Calculated properties

- rhombohedral CrFe<sub>3</sub> (space group R-3m, No. 166): PBEsol DOS near E<sub>F</sub> (about ±0.2 eV) 1.059 states/eV per atom, mean carrier speed at the Fermi energy 3.023 10⁵ m/s, spin polarisation in the vicinity of the Fermi level 25.55 %, largest atomic spin magnetic moment 2.083 μ_B
- tetragonal La<sub>4</sub>Ag<sub>3</sub>Au (space group P4/mmm, No. 123), under 4 GPa pressure: BEEF-vdW DOS near E<sub>F</sub> (about ±0.2 eV) 1.150 states/eV per atom
- tetragonal AgCuBi (space group I4/mmm, No. 139): HSE06 DOS near E<sub>F</sub> (about ±0.2 eV) 0.361 states/eV per atom
- orthorhombic Fe<sub>3</sub>GaN (space group Cmcm, No. 63): LDA (VWN) DOS near E<sub>F</sub> (about ±0.2 eV) 0.916 states/eV per atom, spin polarisation in the vicinity of the Fermi level -56.15 %, largest atomic spin magnetic moment 1.749 μ_B
- rhombohedral Sc<sub>5</sub>P<sub>4</sub>Sb (space group R-3m, No. 166), keeping the Y<sub>5</sub>P<sub>4</sub>Sb lattice: r²SCAN DOS near E<sub>F</sub> (about ±0.2 eV) 0.193 states/eV per atom
- orthorhombic TaWCo<sub>6</sub> (space group Pmm2, No. 25): r²SCAN DOS near E<sub>F</sub> (about ±0.2 eV) 0.736 states/eV per atom, spin polarisation in the vicinity of the Fermi level -30.65 %, largest atomic spin magnetic moment 1.096 μ_B
- FeCoPI, sheet, +1% biaxial strain in its plane: optB88-vdW DOS near E<sub>F</sub> (about ±0.2 eV) 0.788 states/eV per atom
- orthorhombic Co<sub>3</sub>Cu<sub>3</sub>Bi<sub>2</sub> (space group Amm2, No. 38), keeping the Co<sub>3</sub>Cu<sub>3</sub>Sn<sub>2</sub> lattice: PBEsol DOS near E<sub>F</sub> (about ±0.2 eV) 0.957 states/eV per atom, spin polarisation in the vicinity of the Fermi level -31.12 %, largest atomic spin magnetic moment 0.854 μ_B
- B1 cadmium monoxide, +2% equibiaxial strain in (110): r2SCAN-L DOS near E<sub>F</sub> (about ±0.2 eV) 0.181 states/eV per atom, mean carrier speed at the Fermi energy 1.966 10⁵ m/s, strain energy 6.365 meV atom⁻¹, average in-plane normal stress (+ tensile, − compressive) 3.915 GPa
- rhombohedral Sc<sub>3</sub>N (space group R-3c, No. 167), -1.5% (10-10) biaxial strain, out-of-plane dimension fixed: PBEsol DOS near E<sub>F</sub> (about ±0.2 eV) 1.270 states/eV per atom, strain energy 5.999 meV atom⁻¹, average in-plane normal stress (+ tensile, − compressive) -3.631 GPa
- monoclinic SnAu<sub>2</sub>SbBi<sub>2</sub> (space group Cm, No. 8): WC DOS near E<sub>F</sub> (about ±0.2 eV) 0.324 states/eV per atom
- tetragonal SrCuMnGe<sub>2</sub> (space group I-4m2, No. 119): r²SCAN DOS near E<sub>F</sub> (about ±0.2 eV) 0.237 states/eV per atom, spin polarisation in the vicinity of the Fermi level 37.19 %, VRH shear modulus G 49.44 GPa, VRH Young's modulus 120.8 GPa, second-order elastic constant C<sub>11</sub> 149.2 GPa, second-order elastic constant C<sub>12</sub> 22.42 GPa
- tetragonal ScCu<sub>2</sub>Co (space group P4/mmm, No. 123): vdW-DF2 DOS near E<sub>F</sub> (about ±0.2 eV) 0.254 states/eV per atom, mean carrier speed at the Fermi energy 3.773 10⁵ m/s
- cubic AlYAg<sub>2</sub> (space group Fm-3m, No. 225): HSE06 DOS near E<sub>F</sub> (about ±0.2 eV) 0.276 states/eV per atom, mean carrier speed at the Fermi energy 8.611 10⁵ m/s
- hexagonal Ba<sub>2</sub>PdNiSb<sub>2</sub> (space group P-6m2, No. 187), +2.4% equibiaxial strain in (0001): PBEsol DOS near E<sub>F</sub> (about ±0.2 eV) 0.972 states/eV per atom, spin polarisation in the vicinity of the Fermi level -19.14 %, largest atomic spin magnetic moment 0.297 μ_B, strain energy 13.68 meV atom⁻¹, average in-plane normal stress (+ tensile, − compressive) 3.073 GPa
- CoRh2Se4 (space group C2/m), +5.4% shear strain between [001] and [010]: r²SCAN DOS near E<sub>F</sub> (about ±0.2 eV) 0.393 states/eV per atom, spin polarisation in the vicinity of the Fermi level -3.69 %, largest atomic spin magnetic moment 1.571 μ_B